First-principles data

AlInSe2 (Cm) by PET-OMAD-S (machine-learned potential) → lowest q = 0 optical phonon frequency ν_opt (minus sign if imaginary) 40.72 cm-1